monoclinic AgLiO2 in No. 15; r2SCAN+D4; hole mass (harmonic mean over directions): 1.620 m_e
In3GaP2Sb2 in Pmm2; DFT-r2SCAN; volume: 28.7 Å³ per atom
orthorhombic AuZnKSe2 in No. 67; DFT-r2SCAN; mean electronic relative permittivity: 5.473; long-wavelength refractive index (mean over directions): 2.340
monoclinic TlCaSbBr2Cl4 in No. 5; WC; calculated smallest direct gap: 3.071 eV
orthorhombic BiAuOSe in No. 67; DFT-r2SCAN; volume: 19.6 Å³ per atom
Al2GeTe in I-42d; DFT-PBEsol (remark: doubtful); mean electron effective mass: 0.32 electron masses
monoclinic Nb2PdSe6 in No. 12; rVV10; formation energy: -0.65 eV per atom
monoclinic ScBr2Cl in No. 12; PET-OMat-S+D3(BJ) (machine-learned potential); bulk modulus: 14 GPa
trigonal MgCa2O3 in No. 164; SevenNet-0 (machine-learned potential) (remark: without LO-TO splitting); highest zone-center phonon frequency: 520 cm⁻¹
rhombohedral Tl2BaAs2 in No. 166; DFT-r2SCAN; calculated band gap: 0.00 eV
Ti4C3 in C2/m; DFT-PBEsol; density of states within about 0.2 eV of the Fermi level: 0.388 states/eV per atom
Sc2GeSi2 in P4/mbm; MACE-MPA-0 (machine-learned potential); formation energy: -0.58 eV per atom